Computed values

crystal & space group & method & lowest zone-center optical phonon frequency (negative if imaginary) [cm^-1] \\
\hline
tetragonal CaIr$_{2}$GaSi & P4/nmm & PET-MAD-S 1.6 (machine-learned potential) & 57.21 \\
tetragonal V$_{4}$Rh$_{4}$Co & I4/mmm & MACE-MPA-0 (machine-learned potential) & 89.61 \\
tetragonal Cs$_{2}$Ga$_{3}$ & I4/mmm & DFT (PBEsol) & 24.25 \\
tetragonal Zr$_{4}$PtCu & P4/mmm & EAM (force field) & 73.13 \\
hexagonal Sc$_{3}$IrGa$_{5}$ & P-62m & PET-MAD-S 1.6 (machine-learned potential) & 108.9 \\
tetragonal Ti$_{4}$TaFe$_{5}$ & P4/mmm & DFT (PBEsol) & 62.43 \\
tetragonal TiNbSb & P4/nmm & DFT (PBEsol) & 102.2 \\
orthorhombic WSnS$_{3}$Te & Imm2 & PET-OMAD-S (machine-learned potential) & 45.56 \\
NbWMo3 & I4mm & PET-OMat-S (machine-learned potential) & 110.3 \\
PdZn8 & I4/mmm & DFT (PBEsol) & 98.46 \\
V3Mo4 & I4/mmm & MACE-MPA-0 (machine-learned potential) & 82.30 \\
monoclinic La$_{2}$Rh$_{2}$In$_{3}$ & C2/m & DFT (PBEsol) & 65.94 \\
rhombohedral CdInPSe & R3m & DFT (PBEsol) & 41.41 \\
orthorhombic Y$_{7}$Pd$_{2}$S$_{2}$ & Imm2 & DFT (PBEsol) & 61.16 \\
monoclinic VTaO$_{4}$ & P2$_{1}$/c & PET-OMat-S (machine-learned potential) & 68.70 \\
Cs2CuAuBr6 & I4/mmm & DFT (PBEsol) & 35.31 \\